wurtzite ZnO (P63mc), Cu on Zn's site next to Na on Zn's site, charge 0, spin 1, about Cs symmetry, nucleus: Cu with 4 O at 1.84 to 1.93 Å, part of the defect and with the most spin by HSE (remark: transition-metal guests' couplings missed their lab check; the orbital term is left out, and may be large) → axial hyperfine parameter b of copper-63 (A∥ = a_iso + 2b) -37.8 MHz
α-quartz SiO2 (P3221), Sn on Si's site next to interstitial Cu, charge +2, spin 1/2, about C1 symmetry, nucleus: Cu with 4 O at 1.87 to 2.22 Å, part of the defect and with the most spin by r2SCAN on HSE06 geometries (remark: transition-metal guests' couplings missed their lab check; the orbital term is left out, and may be large) → axial hyperfine parameter b of copper-63 (A∥ = a_iso + 2b) 253 MHz